Calculated properties

Formula	Symmetry	Case	Method	Result	observed
Co2HfSi2	#139	Hf-site Ir (IrHf), 1 in 5	r²SCAN	density of electronic states g(E) within roughly 0.4 eV on either side of the Fermi level 0.501 states/eV per atom	-
Cd2HgZn3Se6	#156	-	HSE	calculated maximum bandgap in the neighbourhood of the Fermi energy 1.134 eV; calculated HOMO-LUMO energy gap ΔEHL 1.134 eV	-
Rb2ZrCl2I4	#12	(001)-oriented surface, 6.4 Å film	sX-LDA	electron affinity 3.92 eV	-
In3Al2P3Sb2	R3m	(11-20) surface, 6.3 Å film	GGA-PBEsol	electron affinity 4.77 eV	-
Rb3RhCl6	#164	-	r²SCAN	heat of formation -1.72 eV per atom	-
Sc2S3	#70	Sc-site La (LaSc) (site 2 of 2), 12.5% La	GGA-PBEsol	calculated maximum bandgap in the neighbourhood of the Fermi energy 1.006 eV; calculated HOMO-LUMO energy gap ΔEHL 1.006 eV	undoped Sc2S3 (Fddd): band gap 2.8 eV
Co3Si7	Im-3m	In substituting for Si (4-fold site), 1 in 28	r²SCAN	a-axis length 7.957 Å; avg. dopant–NN distance (4 neighbors) 2.495 Å; relative variation of the volume per atom 1.821 %	-
ScZr4Co5	#123	(110)-oriented surface, 8.9 Å film	GGA-PBEsol	surface energy 1.69 J/m^2	-
Ag2Ti2HfS6	#162	Ti-site Mg (MgTi), 16.7% Mg	TM	density of electronic states g(E) within roughly 0.4 eV on either side of the Fermi level 0.487 states/eV per atom	-
La3ZnIn2	#164	(11-20)-oriented surface, 8.1 Å film	GGA-PBEsol	E_vac − EF 3.35 eV	-
Fr2PdSe2	#71	Se-site P (PSe), 1 in 14	HSE	calculated maximum bandgap in the neighbourhood of the Fermi energy 0.998 eV; calculated HOMO-LUMO energy gap ΔEHL 0.998 eV; cell spin magnetic moment 1 μB; maximum local spin moment 0.368 μB	-
Ca2CoNaN	#123	-	r²SCAN-L	density of electronic states g(E) within roughly 0.4 eV on either side of the Fermi level 0.530 states/eV per atom	-